SiH₃ on PF₃-covered, Si-terminated Mo₃Si(110) (PF₃ coverage 3.7 nm⁻²), 1.35 nm² cell; rev-vdW-DF2 (remark: this method missed its lab check on clean surfaces); ΔE_form (ref. SiH₄(g) and H₂(g)) -0.69 eV; adsorption energy penalty vs. the clean surface (positive = weaker binding) 0.48 eV
interstitial H near the amorphous SiO₂/β-Ga₂O₃(010) interface, 3.4 Å into the amorphous SiO2 from interface 1, bonded to 1 O at charge +1, bonded to 1 Si at charge -1, Fermi level at the VBM of β-Ga2O3, against H2 molecules; DFT-r2SCAN (remark: one site in one model; its depth differs with its charge; not checked against measurements); defect formation energy in charge state +1 -2.62 eV; defect formation energy in charge state -1 3.95 eV
Ga replacing Si near the interface of an amorphous SiO₂ layer on amorphous InGaZnO₄, 1.0 Å into the amorphous SiO2 from interface 2, at a site bonded to 4 O, Fermi level at the VBM of amorphous InGaZnO4, against α-Ga and Si; HISS (remark: one site in one model; a hybrid's energy for a metal is a doubtful reference; not checked against measurements); defect formation energy in charge state +1 3.33 eV; defect formation energy in charge state 0 5.43 eV; defect formation energy in charge state -1 6.57 eV
Al(N(CH3)2)Cp adsorbed on Al-terminated NiAl(100); r2SCAN+rVV10//rev-vdW-DF2 (remark: the same calculation in rev-vdW-DF2 missed its lab check; an adsorbate's ring lies on the surface, and has nearly left its metal); energy of formation from Al(s), CH₄(g), NH₃(g) and H₂(g) 5.26 eV
Ni(CH2CHCH2)Cp adsorbed on Ni-terminated δ-Ni2Si(100) (axes b < a < c) precovered with 13.4 Si per nm², 1.05 nm² cell; rev-vdW-DF2 (remark: this method missed its lab check on clean surfaces); formation energy against Ni(CH2CHCH2)Cp(g) -2.26 eV
O interstitial near where Al₂O₃ meets the (0001) face of GaN, 5.1 Å into the amorphous Al2O3 from interface 2, the N face, (000-1), of GaN against Al2O3, bonded to 2 Al + 1 O at charge 0, bonded to 3 Al at charge -2, Fermi level at the VBM of GaN, against O2 molecules; DFT-HSE06 (remark: one site in one model; the defect moves or rebonds away from this site; its depth differs with its charge; not checked against measurements); defect formation energy in charge state -1 2.11 eV
Hf(CH3)Cp2 adsorbed on Hf/N-terminated HfN(100); r2SCAN+rVV10//rev-vdW-DF2 (remark: the same calculation in rev-vdW-DF2 missed its lab check); formation energy, ΔE_form, using solid Hf, CH₄ gas and H₂ gas as references 10.00 eV
interstitial H atom close to the interface of amorphous Al₂O₃ with single-layer MoS₂, 0.4 Å into the monolayer MoS2 from interface 1, bonded to 1 O at charge +1, bonded to 1 S at charge -1, Fermi level at the VBM of monolayer MoS2, against H2 molecules; HISS (remark: one site in one model; its depth differs with its charge; not checked against measurements); defect formation energy in charge state +1 -2.65 eV
H interstitial near the interfaces of Hf₀.₅Zr₀.₅O₂ on SiO₂ on Si(001), 2.1 Å into the amorphous SiO2 from interface 2, the first interface of SiO2 with Hf0.5Zr0.5O2, bonded to 1 O at charge +1, bonded to 1 Hf at charge -1, Fermi level at the VBM of Si, against H2 molecules; DFT-r2SCAN (remark: one site in one model; not checked against measurements); defect formation energy in charge state -1 0.39 eV
Ir(cyclo[CH₂CHCHCHCHCH])(C2H5C5H4) adsorbed on Ir(100); RPBE//rev-vdW-DF2 (remark: the same calculation in rev-vdW-DF2 missed its lab check; an adsorbate's ring lies on the surface, and has nearly left its metal); formation energy, ΔE_form, using solid Ir, CH₄ gas and H₂ gas as references 14.03 eV
Ru(CH₃C(CH)C(CH₂)CH₃)(CO)₃* on Al–Ru-terminated RuAl(110); RPBE//rev-vdW-DF2 (remark: the same calculation in rev-vdW-DF2 missed its lab check); energy of formation from Ru(s), CH₄(g), H₂O(g) and H₂(g) 11.29 eV
AlH(CH₃)_ad on the mixed Al–Sc termination of Al₃Sc(111) already covered by Sc adatoms at an areal density of 10.3 nm⁻², 1.16 nm² cell; RPBE//rev-vdW-DF2 (remark: the same calculation in rev-vdW-DF2 missed its lab check on clean surfaces; an adsorbed state may be short-lived); reaction energy for formation from Al(s) and CH₄(g) -0.25 eV